Simulation summary

| Compound | Space group | Theory | Remark | ΔE_mix vs. P-62m Zr6AlAs2 and P-62m Hf6AlAs2 [meV/atom] |
|---|---|---|---|---|
| HfZr5AlAs2 | Amm2, orthorhombic | LDA | doubtful: it includes the strain energy of another functional's geometry | 13.99 |